compound	symmetry	case	functional	remark	result
BaPd₆Sb₄	P6̄m2, no. 187	Cd substituting for Sb (9-fold site), 1 out of 12	r²SCAN+SOC	-	density of states within about 0.4 eV of the Fermi energy 0.462 states/eV per atom
FeCo₂Pt	P4/mmm, no. 123	-	BEEF-vdW	-	density of states within about 0.4 eV of the Fermi energy 0.986 states/eV per atom; spin polarisation of the electronic states near the Fermi level -58.11 %; maximum spin magnetic moment on a single atom 2.839 μ_B
LaRu2GeP	I4mm	neutral Ge-on-Ru antisite, 25-atom cell	r²SCAN+SOC	-	density of states within about 0.4 eV of the Fermi energy 0.481 states/eV per atom
Pd7BiAs2	Fmmm	-	DFT-PBEsol	-	density of states within about 0.4 eV of the Fermi energy 0.506 states/eV per atom
CaCoGa₄	Cmcm, no. 63	-	vdW-DF	-	density of states within about 0.4 eV of the Fermi energy 0.599 states/eV per atom
MgZnGa	C2/m	neutral Ga vacancy, 24-atom cell	HISS	doubtful: a label or description may not fit the structure that was computed	density of states within about 0.4 eV of the Fermi energy 0.248 states/eV per atom
Ca₃ZrPd₄	P4/mmm, no. 123	Hf substituting for Zr, 1 out of 4	OFR2	-	density of states within about 0.4 eV of the Fermi energy 0.481 states/eV per atom
MnGa4	R-3m	Cr substituting for Mn, 1 in 6	DFT-r2SCAN	-	density of states within about 0.4 eV of the Fermi energy 0.244 states/eV per atom; spin polarisation of the electronic states near the Fermi level -1.21 %; net μ_spin per cell 0.398 μ_B; maximum spin magnetic moment on a single atom 1.904 μ_B
HfTi₃C₂N₂	P4/mmm, no. 123	Ru substituting for Ti (next to 4 C and 2 N), 1 out of 12	DFT-r2SCAN	-	density of states within about 0.4 eV of the Fermi energy 0.323 states/eV per atom
Sn₅Ge₃Si₄	Pm, no. 6	Bi substituting for Sn (site 5 of 5), 1 out of 10	DFT-r2SCAN	-	density of states within about 0.4 eV of the Fermi energy 0.178 states/eV per atom
Ca₂Pd₃Ga	R3̄m, no. 166	neutral Ga vacancy defect, 24-atom simulation cell	MVS	-	density of states within about 0.4 eV of the Fermi energy 0.358 states/eV per atom
gamma-TiAl	-	-	rev-vdW-DF2	-	density of states within about 0.4 eV of the Fermi energy 0.900 states/eV per atom